First-principles data

Task: estimate the r2SCAN+rVV10 result for GaBSb$_2$ (No. 39).
Answer: volume 21.4 Å3/atom

Task: estimate the r²SCAN result for Cr$_4$Zn$_2$CAs (No. 164) (remark: doubtful).
Answer: volume 13.7 Å3/atom

Q: What does PBEsol give for Au$_2$Co$_2$TeO$_6$ (No. 12)?
A: The volume is 13.5 Å3/atom.

Q: What does SevenNet-0 (machine-learned potential) give for Cu$_2$AlBS$_4$ (No. 39)?
A: The volume is 16.5 Å3/atom.

Task: estimate the PBEsol result for V2CoIrSi2 (P-4m2).
Answer: volume 14.1 Å3/atom

Q: What does rVV10 give for CH$_4$N$_2$Se (No. 26) (at p = 1 GPa)?
A: The volume is 11.0 Å3/atom.

Q: What does r²SCAN give for CuGe$_4$Se$_3$Te$_2$ (No. 107) (at p = 3 GPa)?
A: The volume is 22.0 Å3/atom.

Q: What does rev-vdW-DF2 give for W$_3$MoSe$_2$Te$_6$ (No. 156)?
A: The volume is 24.1 Å3/atom.

Q: What does r²SCAN give for Ag2CdZn3Ga2S8 (P1) (at 2 GPa)?
A: The volume is 20.7 Å3/atom.

Task: estimate the HSE06 result for Rh2ZnAuBi8 (I4/mmm).
Answer: volume 26.4 Å3/atom

Q: What does PET-MAD-S 1.6 (machine-learned potential) give for Mg$_3$InSn$_4$ (No. 47)?
A: The volume is 24.0 Å3/atom.

Task: estimate the PBEsol result for Fe$_7$Pb (No. 139).
Answer: volume 12.4 Å3/atom